First-principles data

Formula, Case, Functional, Remark, "Removal energy (at the easiest site found, with any ligands taken from the surface) [eV]"
initially clean Cu(110) after adsorption of 22.3 H atoms per nm², "removal of one surface atom as Cu(g), 0.72 nm² cell", r²SCAN+rVV10, not checked against measurements; an upper bound, 4.39
"Si(100)-(2×1), with one H on each dimer atom, after replacing 0.8 H per nm² by Cl", "removal of one surface atom as SiCl(g), 1.18 nm² cell", rev-vdW-DF2//r²SCAN+rVV10, not checked against measurements; an upper bound, 5.87
"Si0.5Ge0.5(100)-(2×1), with one H on each dimer atom, after replacing 3.3 H per nm² by Cl", "removal of one surface atom as GeCl4(g), 1.23 nm² cell", r²SCAN+rVV10, not checked against measurements; an upper bound; one random arrangement of the alloy, 8.05
initially clean Al(110) after adsorption of 4.4 Cl atoms per nm², "removal of one surface atom as AlCl3(g), 0.90 nm² cell", rev-vdW-DF2//r²SCAN+rVV10, not checked against measurements; an upper bound, 1.42